Calculations on Sc5AlGaN7 [R3m] (biaxially strained by -1% in the (0001) plane) with MACE-MPA-0 (machine-learned potential) yield a cell volume per atom of 10.6 Å³ per atom. With rev-vdW-DF2, we obtain for HfNiC2 [P4/nmm] a cell volume per atom of 10.0 Å³ per atom.